[PET-OMat-S (machine-learned potential)] ZrZnBi (I4/mmm): formation energy = -0.2 eV per atom
[r2SCAN+rVV10] Ga2 In2 S1 Te5 (Cm, no. 8): formation energy = -0.4 eV per atom
[r2SCAN-L] Cd2MgSe2Te (P3m1) (remark: doubtful: it includes the strain energy of another functional's geometry): formation energy = -0.8 eV per atom
[DFT (LDA)] Cd2 Hg2 S1 Te3 (P3m1, no. 156): formation energy = -0.3 eV per atom
[vdW-DF-cx] intermetallic YNiAl5 (P4/mmm, no. 123) (remark: doubtful: it includes the strain energy of another functional's geometry): formation energy = -0.5 eV per atom
[hybrid DFT (HSE06)] Hg2 S4 Se1 Zn3 (I-4m2, no. 119): formation energy = -0.7 eV per atom
[r2SCAN+D3(BJ)] magnesium mercury zinc sulfide Mg2HgZn2S5 (R3m, no. 160) (remark: doubtful: it includes the strain energy of another functional's geometry): formation energy = -1.1 eV per atom
[DFT (PBEsol)] B2 Ga1 In1 N4 (I-42m, no. 121): formation energy = -0.4 eV per atom
[DFT (PBEsol)] Mo1 S1 Se1 (Pnma, no. 62): formation energy = -0.5 eV per atom
[DFT (r2SCAN)] Cd3 Hg1 S1 Se2 Te1 (Cm, no. 8): formation energy = -0.6 eV per atom
[DFT (r2SCAN)] Al3 As2 Cu1 Te2 (P-4m2, no. 115): formation energy = -0.5 eV per atom
[hybrid DFT (HSE06)] intermetallic ReNi5 (Cmmm, no. 65): formation energy = 0.2 eV per atom